First-principles data

compound  case  functional  remark  length of the hop over the barrier [Å]  largest net move of an atom of the glass in the hop over the barrier [Å]  barrier of that single hop from its shallower side (at coarser settings) [eV]  barrier of that single hop from its deeper side (at coarser settings) [eV]
amorphous Y2Si2O7  one H2 molecule, at one cell's bottleneck, in a ring of 3 Y, 1 Si and 4 O atoms, centred 1.6 Å from the nearest atom of the undisturbed glass, closest contact H to O 1.75 Å  r2SCAN+rVV10  a learned potential made the glass; a lower path may be missing  5.2  0.4  0.75  1.22
amorphous La2Si2O7  one H2O molecule, at one cell's bottleneck, in a ring of 3 La, 1 Si and 4 O atoms, centred 1.66 Å from the nearest atom of the undisturbed glass, closest contact H to O 1.40 Å  r2SCAN+rVV10  a learned potential made the glass; bonds of the glass change; for the intact gas, which may also react with the glass  2.8  1.4  0.54  1.11